First-principles data

Q: What does RPBE ΔSCF on r2SCAN+rVV10 geometries give for a surface Pd atom (bonded to 9 Pd, and to C of the adsorbate; 0.2 Å above the adsorbate-free surface's top heavy atom; one of 2 alike) beside reacted InMe3 (split into CH3In (on Pd) and 2 × CH3 (on Pd)) on bare Pd(111) (coverage 0.95 per nm²) (remark: its lab check passed, but had no case like this; other products may be lower)?
A: The Pd 3d5/2 BE (vs. E<sub>F</sub>, one-point calibration to experiment) is 335.79 eV and the ΔBE(Pd 3d5/2) vs. the substrate peak is 0.71 eV.